DFT results

DFT-PBEsol predicts that the (100) surface of Bi2NbVO8 (I-4m2) (7.4 Å film) has a specific surface energy of 0.33 J/m2.
DFT-PBEsol gives a (11-20)-oriented surface of trigonal zinc germanium nitride (ZnGeN2) (P3m1) (d_slab = 9.5 Å) a specific surface energy of 1.21 J/m2.
r2SCAN+rVV10 predicts that orthorhombic NiSn(001) (Pnma) (d_slab = 8.7 Å) has a specific surface energy of 1.42 J/m2.
PET-MAD-S 1.6 (machine-learned potential) predicts that rhombohedral aluminum carbide(11-20) (d_slab = 5.0 Å) has a specific surface energy of 2.08 J/m2.
DFT (LDA) predicts that a (010)-oriented surface of orthorhombic iron tetraboride (FeB4) (Pnnm) (d_slab = 10.6 Å) (remark: doubtful: it includes the strain energy of another functional's geometry) has a specific surface energy of 4.11 J/m2.
DFT-PBE predicts that the (11-20) surface of TiNiSi4 (R-3m) (3.7 Å film) has a specific surface energy of 1.41 J/m2.
DFT-PBE predicts that tetragonal ordered Sc0.5Al0.5N(110) (P4/mmm) (d_slab = 8.7 Å) has a specific surface energy of 0.98 J/m2.
PBE+D3(BJ)+U predicts that the (11-20) surface of 4H-ZnS (P63mc) (9.6 Å film) (remark: doubtful: it includes the strain energy of another functional's geometry) has a specific surface energy of 0.66 J/m2.
DFT-PBEsol predicts that monoclinic LiMg2Sn(010) (Cm) (d_slab = 8.1 Å) (remark: doubtful: it includes the strain energy of another functional's geometry) has a specific surface energy of 0.52 J/m2.
DFT-PBE gives the (100) surface of K2PdAs2 (Cmcm) (6.6 Å film) a specific surface energy of 0.19 J/m2.
MACE-MPA-0 (machine-learned potential) predicts that monoclinic PtNi2(010) (P2_1/m) (d_slab = 6.7 Å) has a specific surface energy of 2.18 J/m2.
PET-OMat-S (machine-learned potential) predicts that the (11-20) surface of WMoN2 (P63/mmc) (5.7 Å film) has a specific surface energy of 2.05 J/m2.